Computed values

Q: What does PBEsol+SOC give for the (001) facet of MgEr2 in I4/mmm (6.6 Å slab)?
A: The net moment is 1.44 μB/atom.